Simulation summary

transition-state structure for S diffusing into the Ta(110) slab, between the most stable adsorbed and absorbed (≤ 2.15 Å deep) states of S, at 1.6 atoms/nm² by rev-vdW-DF2 (remark: the saddle leads to a state with a displaced host atom) -> height of S relative to the top atomic plane of the clean surface -0.55 Å, S–Ta nearest-neighbour distance 2.29 Å, Bader net atomic charge Q(S) -1.36 e
subsurface S interstitial at the Si-terminated TaSi2(10-12) surface, 1.0 × 10¹⁴ S atoms/cm², most stable position in the 2.15–4.3 Å depth range by rev-vdW-DF2 (remark: a host atom moved far off its site; metastable, as a structure with a displaced host atom lies over 1 eV lower) -> height of S relative to the top atomic plane of the clean surface -3.81 Å, S–Si nearest-neighbour distance 2.17 Å, S–Ta nearest-neighbour distance 2.25 Å, Bader net atomic charge Q(S) -1.33 e